DFT results

- gas-phase protolysis V(N(CH3)2)4 + CH3OH → V(N(CH3)2)3(CH3O) + HN(CH3)2: ωB97X-D3(BJ) V-O distance (new bond in the first product) 1.80 Å, V-O Mayer bond order (new bond in the first product) 0.97, Hirshfeld charge on the V in the first product 0.46 e, H-N distance (new bond in the second product) 1.01 Å, H-N Mayer bond order (new bond in the second product) 0.98